{"formula": "Zr3RhCu2Al3", "sg": "P-62m", "xc": "r²SCAN+rVV10", "theoretical bandgap [eV]": 0.00}
{"formula": "ordered InP0.25As0.5Sb0.25", "sg": "P-42m", "case": "As_P (q = 0) defect, 32-atom cell, from the pure elements", "xc": "DFT (PBEsol)", "defect formation enthalpy ΔHf [eV]": -0.05}
{"formula": "HfZr2TiO8", "sg": "C2/m", "case": "H substituting for O (next to 1 Hf and 2 Zr), 1 in 24", "xc": "r²SCAN+D3(BJ)-ATM", "theoretical widest DOS gap near the Fermi level EF [eV]": 2.942, "theoretical energy separation between the highest filled and lowest empty states [eV]": 0.096}
{"formula": "TiMo3S2Te6", "sg": "P3m1", "xc": "r²SCAN+rVV10", "unit cell dimension a [angstrom]": 3.477, "c [angstrom]": 27.40}
{"formula": "ordered In0.75Ga1.25NAs", "sg": "P3m1", "xc": "GAM", "ΔHf [eV atom⁻¹]": 0.22}
{"formula": "ZrAg3S4", "sg": "P-43m", "case": "Va_S (q = 0) defect, 32-atom cell", "xc": "DFT (r2SCAN)", "DOS within ~0.4 eV of EF [states/eV per atom]": 0.517}
{"formula": "Hf2WAlGa2", "sg": "C2/m", "xc": "DFT (r2SCAN)", "ΔHf [eV atom⁻¹]": -0.39}
{"formula": "1T-TaS2", "sg": "P-3m1", "case": "Y substituting for Ta, 1 in 9", "xc": "DFT (PBEsol)", "DOS within ~0.4 eV of EF [states/eV per atom]": 0.440}